PBE gives Mg2CdZnO4 in P3m1, #156 (P3m1 chemical order, 10% hetero-pairs) a relative energy vs. the P3m1 ordering with 40% heteroatomic pairs of 2.316 meV per atom.